Within DD-r2SCANH, CsRbH4N2 (Pm) is found to have a theoretical band gap of 5.2 eV.